{"compound": "elemental silicon", "system": "Ge–Zn defect pair (GeSi–ZnSi), charge 0, spin 1, about Cs symmetry, nucleus: Si with 1 Zn at 2.33 Å and 3 Si at 2.34 Å, 3.98 Å from the atom with the most spin", "method": "PBEsol on HSE06 geometries", "remark": "the ground state is unsure; rough, as it's sensitive to the k-mesh; the isotropic part lacks core polarization", "Fermi-contact hyperfine coupling a for silicon-29 [MHz]": 5.32, "b(²⁹Si) (A∥ = a + 2b) [MHz]": 0.68}
{"compound": "alpha-quartz SiO2", "space_group": "P3221", "system": "interstitial Pt, charge +1, spin 1/2, about C2 symmetry, nucleus: Si with 4 O at 1.59 to 1.68 Å, 2.92 Å from the atom with the most spin, mean of 2 alike", "method": "DD-PBE0 on HSE06 geometries", "remark": "the isotropic part lacks core polarization", "Fermi-contact hyperfine coupling a for silicon-29 [MHz]": 1.27, "b(²⁹Si) (A∥ = a + 2b) [MHz]": -0.49}